(114)-oriented AgAl3As2Te2 surface [P-4m2, No. 115] by r2SCAN (remark: on (114), C next to Al, H to Al and As) => r2SCAN CH4(g) dissociative chemisorption barrier 1.379 eV, energy barrier for CH4 dissociation from the molecularly adsorbed state (r²SCAN) 1.49 eV, transition-state energy E_TS for dissociative adsorption of CH4 (r²SCAN) 1.38 eV
(001)-oriented La4Ag3Ga surface [Pmm2, No. 25] by r2SCAN (remark: on the first side of (001), C next to La, H to Ag and La) => r2SCAN CH4(g) dissociative chemisorption barrier 0.722 eV, transition-state energy E_TS for dissociative adsorption of CH4 (r²SCAN) 0.72 eV, DFT-r2SCAN energy of side-by-side CH4 dissociation products -0.07 eV
CuGeAsTe [I212121], (110) surface by r2SCAN (remark: on the CuGeAs2 side of (110), C next to As, H to As and Cu) => r2SCAN CH4(g) dissociative chemisorption barrier 1.792 eV, energy barrier for CH4 dissociation from the molecularly adsorbed state (r²SCAN) 1.87 eV, transition-state energy E_TS for dissociative adsorption of CH4 (r²SCAN) 1.79 eV, DFT-r2SCAN energy of side-by-side CH4 dissociation products 0.37 eV
(112)-oriented CaZn2AlSi surface [I4mm, No. 107] by r2SCAN (remark: on the Al side of (112), C next to Al, H to Al and Zn) => r2SCAN CH4(g) dissociative chemisorption barrier 1.449 eV, energy barrier for CH4 dissociation from the molecularly adsorbed state (r²SCAN) 1.56 eV, transition-state energy E_TS for dissociative adsorption of CH4 (r²SCAN) 1.45 eV
(010)-oriented Cu2HgSnTe3S surface [Cm, No. 8] by r2SCAN (remark: on the CuTe2 side of (010), C next to Cu, H to Cu and Te) => r2SCAN CH4(g) dissociative chemisorption barrier 2.03 eV, energy barrier for CH4 dissociation from the molecularly adsorbed state (r²SCAN) 2.11 eV, transition-state energy E_TS for dissociative adsorption of CH4 (r²SCAN) 2.03 eV, DFT-r2SCAN energy of side-by-side CH4 dissociation products 1.81 eV
(110)-oriented zinc-blende indium arsenide surface [F-43m, No. 216] by r2SCAN (remark: on (110), C next to In, H to As) => r2SCAN CH4(g) dissociative chemisorption barrier 1.779 eV, DFT-r2SCAN energy of side-by-side CH4 dissociation products 0.61 eV
Ca7Sb3O2 [I4/mmm], (001) surface by r2SCAN (remark: on the Ca2O side of (001), next to Ca) => r2SCAN CH4(g) dissociative chemisorption barrier 1.022 eV, DFT-r2SCAN energy of side-by-side CH4 dissociation products -0.57 eV, transition-state energy E_TS for dissociative adsorption of CH4 (r²SCAN) 1.02 eV
(11-20)-oriented La3IrCd3 surface [R-3, No. 148] by r2SCAN (remark: on (11−20), C next to La, H to Cd and La) => r2SCAN CH4(g) dissociative chemisorption barrier 0.89 eV, energy barrier for CH4 dissociation from the molecularly adsorbed state (r²SCAN) 1.04 eV, transition-state energy E_TS for dissociative adsorption of CH4 (r²SCAN) 0.89 eV, DFT-r2SCAN energy of side-by-side CH4 dissociation products 0.05 eV
(10-10)-oriented gamma-molybdenum monocarbide surface by r2SCAN (remark: on the Mo side of (10−10), next to Mo) => r2SCAN CH4(g) dissociative chemisorption barrier 0.301 eV, DFT-r2SCAN energy of side-by-side CH4 dissociation products -0.89 eV, transition-state energy E_TS for dissociative adsorption of CH4 (r²SCAN) 0.30 eV
(114)-oriented ThMg2Pd5 surface [I4/mmm, No. 139] by r2SCAN (remark: on (114), C next to Th, H to Pd and Th) => r2SCAN CH4(g) dissociative chemisorption barrier 1.06 eV, energy barrier for CH4 dissociation from the molecularly adsorbed state (r²SCAN) 1.30 eV, transition-state energy E_TS for dissociative adsorption of CH4 (r²SCAN) 1.06 eV
(130)-oriented AgPtAsS2 surface [Cmc2_1, No. 36] by r2SCAN (remark: on (130), C next to Pt, H to Pt and S) => r2SCAN CH4(g) dissociative chemisorption barrier 1.039 eV, energy barrier for CH4 dissociation from the molecularly adsorbed state (r²SCAN) 1.14 eV, transition-state energy E_TS for dissociative adsorption of CH4 (r²SCAN) 1.04 eV
(112)-oriented Sm3Pd7Ga4 surface [Immm, No. 71] by r2SCAN (remark: on (112), C next to Sm, H to Pd and Sm) => r2SCAN CH4(g) dissociative chemisorption barrier 1.003 eV, energy barrier for CH4 dissociation from the molecularly adsorbed state (r²SCAN) 1.28 eV, transition-state energy E_TS for dissociative adsorption of CH4 (r²SCAN) 1.00 eV, DFT-r2SCAN energy of side-by-side CH4 dissociation products 0.54 eV
(001)-oriented Ta5W3 surface [P4/mmm, No. 123] by r2SCAN (remark: on the second side of (001), next to Ta) => r2SCAN CH4(g) dissociative chemisorption barrier 0.622 eV, DFT-r2SCAN energy of side-by-side CH4 dissociation products -0.91 eV, transition-state energy E_TS for dissociative adsorption of CH4 (r²SCAN) 0.62 eV
FeAlB [Pmma], (311) surface by r2SCAN (remark: on (311), C next to Fe, H to B and Fe) => r2SCAN CH4(g) dissociative chemisorption barrier 0.667 eV, transition-state energy E_TS for dissociative adsorption of CH4 (r²SCAN) 0.67 eV
(110)-oriented MnFe3Al4 surface [I4/mmm, No. 139] by r2SCAN (remark: on the MnFeAl2 side of (110), next to Fe) => r2SCAN CH4(g) dissociative chemisorption barrier 1.115 eV, transition-state energy E_TS for dissociative adsorption of CH4 (r²SCAN) 1.12 eV
AgHg2GaSe4 [I-42m], (102) surface by r2SCAN (remark: on (102), C next to Ga, H to Ga and Se) => r2SCAN CH4(g) dissociative chemisorption barrier 1.729 eV, energy barrier for CH4 dissociation from the molecularly adsorbed state (r²SCAN) 1.82 eV, transition-state energy E_TS for dissociative adsorption of CH4 (r²SCAN) 1.73 eV